First-principles data

We ran LAK on r²SCAN geometries on an O atom (bonded to 4 In at 2.10 to 2.26 Å) (the lower in coupling of 2 such) in amorphous phase of In-Ga-Zn-O with 10:1:1 cation stoichiometry (quenched sample no. 3, free of defects) (remark: such values missed their lab check; a learned potential made the glass) and found that its oxygen-17 quadrupolar coupling C_Q is -1.61 MHz.
When Ga on Al's site in TiAl3 (I4/mmm) (the lowest of the inequivalent sites, rich limits set by the pure elements or spontaneous vacancies, ignoring other compounds) is calculated with PBEsol on r²SCAN geometries (remark: not checked against measurements), the Ga impurity formation energy in the Ti-rich limit, referenced to bulk Ga is -0.65 eV and the Ga impurity formation energy in the Al-rich limit, referenced to bulk Ga is -0.11 eV.
When gas-phase dissociative attachment (e + BCl(PH3) → PH3 + BCl⁻) is calculated with B2GP-PLYP-D3(BJ)//ωB97X-D3(BJ) (remark: not checked against measurements; a ground state's spin is unsure; the neutral has a lower form), the thermochemical threshold Eth(0 K) is 0.11 eV.
We ran r²SCAN+rVV10 on the etch step (*Si)2(*SiF)SiF + HF(g) → (*Si)(*SiF)SiF2 + *SiH (HF breaking the Si-Si back bond; biaxially strained by +2%) on Si(100)-(2×1), with one F on each dimer atom (1.23 nm² cell) (remark: its k-points omit Γ, so the gap may be too wide) and found that its HOMO level of the slab before the etch step (E_vac = 0) is -6.90 eV and its pre-reaction lowest unoccupied energy level of the slab with respect to vacuum is -5.51 eV.
When oxygen loss from adsorbed MoO2 (MoO2* → MoO* + O*) on the Mo/Si-terminated (110) slab of tetragonal MoSi2 is calculated with harmonic transition-state theory on optB88-vdW//rev-vdW-DF2 (remark: the same calculation in rev-vdW-DF2 missed its lab check on barriers), the base-10 logarithm of the forward reaction rate constant in s⁻¹ at 200 °C is -2.3, the base-10 logarithm of the forward reaction rate constant in s⁻¹ at 300 °C is 0.3, the base-10 logarithm of the forward reaction rate constant in s⁻¹ at 400 °C is 2.1 and the 300 °C reverse rate constant per site at unit coverages, log10(k/s⁻¹) is 8.5.
When inward diffusion of H at the Si-terminated NiSi2(111) surface (the most weakly bound atom of an adsorbed layer of 9.8 H atoms/nm² (5 per cell), with the others left on the surface, from its most stable site up to 2.58 Å deep to that 2.58 to 5.16 Å deep) is calculated with BEEF-vdW on rescaled rev-vdW-DF2 geometries (remark: not checked against measurements), the energy barrier for the entire pathway, neglecting zero-point vibrational energy is 0.44 eV.
We ran HSE06 on r²SCAN geometries on an O atom (bonded to 2 In and 1 Ga at 1.91 to 2.07 Å) in am-InGaZnO4 (quenched sample no. 7, free of defects) (remark: such values missed their lab check; a learned potential made the glass) and found that its oxygen-17 quadrupolar coupling C_Q is 4.18 MHz.
We ran CCSD(T)//ωB97X-D3(BJ) on the gas-phase ion-pair process e⁻ + SeO2(OH)2 → SeO2(OH)⁺ + OH⁻ + e⁻ (remark: not checked against measurements) and found that its thermochemical threshold Eth(0 K) is 11.37 eV.
When the gas-phase dissociative electron attachment e⁻ + GeHMe → GeMe + H⁻ is calculated with B2GP-PLYP-D3(BJ)//ωB97X-D3(BJ) (remark: not checked against measurements), the thermochemical threshold Eth(0 K) is 2.31 eV.
When a free-standing fluorite-type CeO2 (Fm-3m) nanosheet with (100) faces and 2 cation layers (clean surface) is calculated with HSE06 on r²SCAN+rVV10 geometries (remark: this method missed its lab check; it may have no barrier to the lower form; only metastable; the k-mesh can miss a band edge), the ionisation energy from the bulk band edge (face with the higher vacuum level) is 7.27 eV and the E_vac − E_VBM(bulk) on the side with the lower vacuum level is 7.22 eV.
When CHCHCHCHCC* → CCHCHCHCC* + H* on the Mo/N-terminated β-Mo2N(001) surface is calculated with harmonic transition-state theory on optB88-vdW//rev-vdW-DF2 (remark: the same calculation in rev-vdW-DF2 missed its lab check on barriers), the base-10 logarithm of the forward reaction rate constant in s⁻¹ at 200 °C is 8.3, the base-10 logarithm of the forward reaction rate constant in s⁻¹ at 300 °C is 9.2, the base-10 logarithm of the forward reaction rate constant in s⁻¹ at 400 °C is 9.9 and the 300 °C reverse rate constant per site at unit coverages, log10(k/s⁻¹) is 5.7.
We ran rev-vdW-DF2 on C2H4 adsorbed on bare Cu(111) (coverage 1.14 per nm², intact) (remark: the same calculation in r2SCAN+rVV10 missed its lab check) and found that its Ead (negative values indicate attraction to the surface) is -0.43 eV.
When single Na atom on free-standing monolayer 1H-TaS2 with one S of the top layer substituted by O (relaxed adsorption geometry, approach from above, periodic sheet of 48 atoms) is calculated with rev-vdW-DF2, the WF, atom side is 5.17 eV.
When polar o-phase ZrO2 (Pca2_1) doped with Al on 6.25% of cation sites, with 1.56% of the O sites vacant for charge compensation and a further 3.12% vacant uncompensated (zero stress, single Zr30Al2O61 SQS, single domain, axis 1 ∥ long axis, axis 3 ∥ P (fluorite reference)) is calculated with HSE06 (remark: not checked against measurements), the C11 is 329 GPa, the C22 is 381 GPa, the C33 is 380 GPa, the C23 is 131 GPa, the C13 is 103 GPa and the C12 is 131 GPa.
We ran ωB97X-D3(BJ) on gaseous Rh(SiH3)(CO)4⁻ (doublet, anion of: tetracarbonyl(silyl)rhodium) and found that its minimum Hirshfeld spin population on a single CO ligand is 0.05 and its max. Hirshfeld spin population per carbonyl ligand is 0.50.
We ran HSE06 on r²SCAN geometries on an O atom (bonded to 2 In and 1 Zn; 3.95 Å from the defect) at an O vacancy holding one H (charge +1; as H on metal; the missing O was bonded to 1 In, 1 Ga and 2 Zn; nearest metals Ga at 1.7 Å, Zn at 2.1 Å, In at 2.5 Å, Zn at 2.8 Å and Zn at 3.5 Å) in amorphous In-Ga-Zn oxide (In:Ga:Zn = 4:2:3) (remark: such values missed their lab check; a learned potential made the glass) and found that its oxygen-17 quadrupolar coupling C_Q is 5.61 MHz.